First-principles data

BaW₂O₆ [C2/m, monoclinic] was studied in HSE06, where its calculated smallest direct gap equals 2.57 eV.
Within HSEsol, Mg₈Cd₇SnTe₄Se₁₂ [P1, triclinic] is found to have a total magnetic moment per atom of 0.00 Bohr magnetons per atom.
Within GW (G₀W₀@r²SCAN), Ag₂ZnGeTe₄ [I4̄, tetragonal] (start: r²SCAN) is found to have a calculated electronic band gap of 0.84 eV.
Within r2SCAN, the (110) surface of Ba4Ge2O [P21/m] is found to have a r²SCAN adsorption energy E_ads of molecularly adsorbed N₂ of -0.84 eV.
Within r2SCAN, a neutral C vacancy in Hf2TaC3 [C2/m] (C-rich) is found to have a formation enthalpy of 1.28 eV.
The (112̄0) face of LiGa₅ [P6/mmm, hexagonal] was studied in r²SCAN+rVV10 (remark: perhaps lowered by a distortion), where its surface energy γ equals 0.38 J/m2.
The (001) face of K₂Au₃ [Immm, orthorhombic] was studied in the study of adsorption in HSE06 (starting from r²SCAN's structures), where its hydrogen adsorption energy calculated with the HSE06 hybrid functional equals 0.09 eV.
Within r2SCAN, Mn3Pd5 [Cmmm] is found to have a max. atomic moment of 4.17 μ_B, a saturation magnetization of 0.42 T, an unsigned degree of spin polarisation at EF of 4 % and a magnetic energy difference ΔE = E_other − EFM (lowest-energy other order) of -82 meV per magnetic atom. In experiments on Mn3Pd5 (Cmmm), the ordered moment is 4.2 μB (orthorhombic, powder, for Mn, one of two inequivalent Mn sites, neutron diffraction).
Within DD-RSH-CAM, high-temperature barium metasilicate is found to have a calculated electronic band gap from the dielectric-dependent range-separated hybrid DD-RSH-CAM of 8.61 eV.
Within r2SCAN, NbW₄ [R3̄m, rhombohedral] is found to have a weighted surface energy γ̄ (Wulff shape) of 3.43 J/m2, a dominant facet family's share of the equilibrium crystal shape (ECS) area of 29.2 %, a flatness of the Wulff construction of 1, an equilibrium crystal shape (ECS) elongation of 1, a sphericity (Wulff construction) of 0.96 and a formation energy of a 5 nm nanoparticle of 0.383 eV atom⁻¹.
GaSiO₃ [I4₁/a, tetragonal] was studied in r2SCAN, where its E_f equals -2.39 eV atom⁻¹.
Within r2SCAN, the (101̄1) face of D019 GdAl₃ is found to have a surface energy γ of 1.38 J/m2.
Within HSE06 (on a learned potential's structures, which DFT didn't relax again where its forces were small, with any size correction from that potential's own relaxations, and in HSE06's lattice), CaGeN [P4/nmm] is found to have a lowest barrier to long-range interstitial Cu migration with the HSE06 hybrid functional of 1.413 eV.
Within r2SCAN, the (100) surface of Cu2As [P4/nmm] is found to have a surface energy γ of 0.79 J/m2.
The (211) surface of Pr3Ni4Ga4 [I-43m] was studied in r2SCAN, where its energy of nitrogen adsorption with the regularized-restored SCAN (r²SCAN) functional equals -1.54 eV.
Ca5Si2N6 [C2/c] was studied in r²SCAN+rVV10, where its E_f equals -1.41 eV atom⁻¹.